Sr2Pd3P3 in Immm by vdW-DF-cx => density of states within about 0.4 eV of the Fermi energy 0.370 states/eV per atom
LaScGa$_{2}$ in P4/mmm, no. 123, point defect Li$_{Ga}$, 25% Li by DFT (LDA) => density of states within about 0.4 eV of the Fermi energy 0.737 states/eV per atom